Simulation summary

| Crystal | Space group | Case | Method | Result |
|---|---|---|---|---|
| AgCu<sub>2</sub>AlS<sub>4</sub> | I-42m, no. 121 | - | GGA-PBEsol | formation energy -0.46 eV/atom |
| CsRbBi2S4 | C2 | +2.4% shear strain between [100] and [010] | HSE | lowest optical-branch frequency at the BZ center (negative for an imaginary mode) 35.20 1/cm |
| ordered In<sub>0.5</sub>Al<sub>0.5</sub>S | C2/m, no. 12 | - | DFT-LDA | V/N 23.7 Å^3/atom |
| VTaCO | P-6m2, no. 187 | - | GGA-PBEsol | V/N 11.5 Å^3/atom |